Calculations on monoclinic Ni3In2Bi2 (space group C2/m, #12) (biaxial ε∥ = +1.5%, (100) plane) with optB88-vdW yield a density of states within about 0.2 eV of the Fermi level of 0.588 states/eV per atom.

Calculations on RuCoSi4 (space group R-3m) (at 2.5 GPa) with LAK yield a density of states within about 0.2 eV of the Fermi level of 0.325 states/eV per atom.